Formula, Space group, Method, Remark, Formation energy [eV per atom]
ZnCu₂Sr₂, Immm, rSCAN, doubtful: it includes the strain energy of another functional's geometry, -0.09